Simulation summary

[RPBE//rev-vdW-DF2] the reaction SiCl2I* → SiCl2* + I* on Si-terminated IrSi(011) (axes b < a < c) (remark: not checked against measurements): ΔE_r (each adsorbed species calculated separately) = -0.74 eV
[r²SCAN+rVV10//rev-vdW-DF2] surface reaction BH3* + F* ⟶ BH2* + HF* on the Ir(211) slab (remark: not checked against measurements): ΔE_r (each adsorbed species calculated separately) = 0.13 eV
[r²SCAN+rVV10//rev-vdW-DF2] the reaction cyclo[C(CH3)CH2CH2CHCH]* → MeCpH* + H* on Rh(211), MeCpH: 1-methylcyclopentadiene (remark: not checked against measurements; the slab's lower magnetic state isn't used): ΔE_r (each adsorbed species calculated separately) = -0.54 eV
[r²SCAN+rVV10//rev-vdW-DF2] surface reaction WO2Cl2* + Al* ⟶ WO2Cl* + AlCl* on the W(110) slab (remark: this method puts whole depositions too far uphill; a pose with a barely broken bond is lower): ΔE_r (each adsorbed species calculated separately) = -0.58 eV